Simulation summary

[DFT (r2SCAN)] Pt₂Te₂Se₃S₅ (space group P1) (remark: doubtful: it includes the strain energy of another functional's geometry): formation energy per atom = -0.14 eV/atom
[r²SCAN-L] CsK₂OCl (space group P4/mbm): formation energy per atom = -1.49 eV/atom
[DFT (LDA)] Ga₃AlSb₃As (space group Amm2) (remark: doubtful: it includes the strain energy of another functional's geometry): formation energy per atom = -0.13 eV/atom
[DFT (r2SCAN)] CaCu₄Al₈ (space group I4/mmm): formation energy per atom = -0.29 eV/atom